{"compound": "otherwise H-covered Si(110)", "system": "band of the wag of SiH2 bonded to Ge and Si (one mode per cell) at the reacting site after the step Si2H6(g) → Si2H5* + H* (at two bonded surface atoms (bare Ge and bare Ge)), 1.3 nm² cell", "method": "PBEsol", "remark": "the product may have lower forms", "harmonic wavenumber [1/cm]": 673}
{"compound": "α-Al2O3", "space_group": "R-3c", "system": "Zr on Al's site next to interstitial H, charge -1, C3 symmetry, local vibrational mode: the highest of 2, mainly a stretch of Zr-H", "method": "HSE06 at r2SCAN's lattice", "harmonic wavenumber [1/cm]": 2317}
{"compound": "(101) surface of α-cristobalite SiO2 with 4.9 Q³ silanols/nm²", "system": "band of the Mo-C stretch of C bonded to Mo and O (the lower in wavenumber of 2 such; one mode per cell) at the reacting site after the step Mo(CO)6 → Mo(CO)5* + CO, A_cell = 1.6 nm²", "method": "r2SCAN+rVV10", "remark": "such values missed their lab check in r2SCAN+rVV10; the product may have lower forms", "harmonic wavenumber [1/cm]": 418, "ω_harm (D in place of H) [1/cm]": 417}
{"compound": "amorphous Si2N2O surface terminated with 1.7 NH2, 3.4 OH and 3.4 NH groups per nm²", "system": "band of the symmetric N-H stretch of NH2 bonded to Si (2 modes per cell), A_cell = 1.2 nm²", "method": "rev-vdW-DF2", "remark": "such values missed their lab check in r2SCAN+rVV10; one small patch, and a learned potential made the glass", "intensity-weighted harmonic frequency ΣI_iω_i/ΣI_i [1/cm]": 3406}
{"compound": "bare (0001)-oriented β-Si3N4 surface", "system": "band of the rock of CH3 bonded to C (mixed with the rock of CH2 bonded to C and N; the 4th highest in wavenumber of 4 such; one mode per cell) at the reacting site after the step Hf(NEtMe)4 → Hf(NEtMe)3* + NEtMe*, A_cell = 1.5 nm²", "method": "rev-vdW-DF2", "remark": "such values missed their lab check in r2SCAN+rVV10; the product may have lower forms", "harmonic wavenumber [1/cm]": 773}
{"compound": "wurtzite zinc monoxide", "system": "N-on-O substitution (NO), charge -1, C3v symmetry, local vibrational mode: the 2nd highest of 3, mainly a stretch of Zn-N", "method": "HSE06 at r2SCAN's lattice", "remark": "its lab check passed, but had no case like this", "harmonic wavenumber [1/cm]": 636}
{"compound": "monoclinic hafnium dioxide", "system": "S-on-O substitution paired with a H interstitial (S_O–H_i), charge +1, at a 3-fold site of O, C1 symmetry, local vibrational mode: the highest of 2, mainly a stretch of O-H", "method": "PBEsol at r2SCAN's lattice", "harmonic wavenumber [1/cm]": 3329}